Simulation summary

compound & system & method & remark & Fermi contact coupling of 95Mo at the atom carrying the most spin, charge state 0 [MHz] \\
\hline
interstitial H near the interface of amorphous HfO2 on monolayer MoS2 & 0.4 Å into the monolayer MoS2 from interface 2, bonded to 1 O at charge +1, bonded to 1 S at charge -1 & HSE06+D3(BJ) & one site in one model; this method missed its lab check & 40.8 \\